Calculated properties

B2 Nb1 (P6/mmm), In$_{B}$ by r2SCAN → In Bader charge -0.31 e, μ(In) 0 μB, V$_{rel}$ 19.1 Å³, closest In-B contact 2.09 Å, closest In-Nb contact 2.64 Å
O1 Zn1, Ag$_{Zn}$-In$_{Zn}$ complex, charge 0, atom: In with 4 O at 2.03 to 2.07 Å, part of the defect by r2SCAN → ground-state partial charge on indium from Bader analysis 1.80 e
N1 Nb1 (P$\bar{6}$m2), vacancy-mediated migration of In, occupying the N lattice site, associated with a missing N atom by r2SCAN → net atomic charge of In from Bader analysis, lowest-energy state -0.62 e, magnetic moment of the indium atom in the minimum-energy configuration 0 μB, defect relaxation volume in the ground state 19.8 Å³, closest In-Nb contact in the lowest-energy structure 2.42 Å, closest In-N contact in the lowest-energy structure 2.93 Å
CuAu-I ordered In$_{0.5}$Ga$_{0.5}$As (P$\bar{4}$m2), Te$_{As}$-Vac$_{As}$ complex, (001) layers occupied alternately by In and Ga (in practice a mostly random solid solution), charge q = +2 by r2SCAN → QTAIM charge of a single In atom 1.3 Å away from the defect centre 0.46 e, QTAIM charge of a single In atom 2.8 Å away from the defect centre 0.54 e, QTAIM charge of a single As atom 3.4 Å away from the defect centre -0.65 e, QTAIM charge of a single In atom 3.5 Å away from the defect centre 0.70 e, QTAIM charge of a single Ga atom 3.5 Å away from the defect centre 0.66 e, QTAIM charge of a single As atom 3.6 Å away from the defect centre -0.69 e
excess In atom in non-crystalline Zr$_{41}$Si$_{11}$N$_{48}$, optimized from starting points in the largest free-volume pockets, avg. over sites by r2SCAN (remark: a learned potential made the glass) → Bader charge of In at its equilibrium site -0.01 e, atoms-in-molecules (AIM) volume of In at its stable site 23.0 Å³, In magnetic moment at the energy minimum 0 μB, nearest-neighbor distance of In in the relaxed structure 2.36 Å
clean β-Si$_{3}$N$_{4}$(10$\bar{1}$0) surface, In atom (in CH3In; bonded to C, and to 2 N of the surface) of reacted InMe3 (split into CH3In (on N) and 2 × CH3 (on Si)), at a coverage of 0.76/nm² by r2SCAN on r2SCAN+rVV10 geometries (remark: other products may be lower) → initial-state Bader charge of In (no core hole) 1.46 e, QTAIM charge of In in the presence of the core hole, including the hole's charge 1.81 e, number of electrons gained by the adsorbate on core-hole formation from Bader analysis, which overestimates the charge transfer 0.41
excess In atom in non-crystalline Zr$_{2}$Al$_{2}$O$_{7}$, net charge +3, mean of the cells by r2SCAN (remark: a learned potential made the glass) → Bader charge of In in the initial state of the migration 1.98 e, net magnetic moment (spin) before the hop 0.0 μB, d$_{min}$(In–X), X = any atom, migration initial state 2.06 Å, strain energy of the amorphous host at the initial state of the hop 5.05 eV
HfC (Fm-3m), In migration by the interstitial mechanism by r2SCAN → net Bader charge of the In atom in the transition state 0.62 e, In magnetic moment at the saddle point 0 μB, saddle-point relaxation volume 29.9 Å³, shortest In–C separation in the transition-state geometry 1.99 Å, shortest In–Hf separation in the transition-state geometry 2.34 Å
C1 Ti1 (Fm$\bar{3}$m), In$_{Ti}$ by r2SCAN → In Bader charge 1.43 e, μ(In) 0 μB, closest In-C contact 2.28 Å
AlN(10-10), with one OH on each top Al and one H on each top N, In atom (in C2H6In; bonded to 2 C, and to 2 O of the surface) of the adsorbed product of the step O-H* + InMe3 → O-InMe2* + CH4, coverage 1.08 per nm² by r2SCAN on r2SCAN+rVV10 geometries (remark: the surface is metastable, as it has a lower form; the product may have lower forms) → initial-state Bader charge of In (no core hole) 1.43 e, QTAIM charge of In in the presence of the core hole, including the hole's charge 1.84 e, number of electrons gained by the adsorbate on core-hole formation from Bader analysis, which overestimates the charge transfer 0.20
clean InAs(110), surface In atom (bonded to 3 As, and to N of the adsorbate; 0.2 Å below the adsorbate-free surface's top heavy atom) beside the adsorbed product of the step SiMe3(NMe2) → SiMe3* + NMe2*, at a coverage of 0.64/nm² by r2SCAN on r2SCAN+rVV10 geometries (remark: the product may have lower forms) → initial-state Bader charge of In (no core hole) 1.03 e, QTAIM charge of In in the presence of the core hole, including the hole's charge 1.17 e
IrSi (Pnma), added In atom, having taken the site of one Ir, which it pushed off by r2SCAN → In Bader charge 0.88 e, μ(In) 0 μB, V$_{rel}$ 27.0 Å³, closest In-Si contact 2.64 Å, closest In-Ir contact 2.65 Å